First-principles data

Crystal  Case  Functional  Remark  Cu 2p3/2 binding energy (referenced to the Fermi level, calibrated to one measured line) [eV]  EB(Cu 2p3/2) − EB(substrate Cu 2p3/2) [eV]  Initial-state Cu 2p3/2 chemical shift referenced to the substrate signal [eV]  Final-state term of ΔEB(Cu 2p3/2) relative to the substrate peak [eV]
bare Cu(111)  surface Cu atom (bonded to 9 Cu, and to Cl of the adsorbate; level with the adsorbate-free surface's top heavy atom; one of 4 alike) beside reacted POCl3 (split into Cl2OP (on Cu) and Cl (on Cu)), coverage 1.14 per nm²  r2SCAN ΔSCF on r2SCAN+rVV10 geometries  its lab check passed, but had no case like this; other products may be lower  932.60  -0.21  -0.35  0.14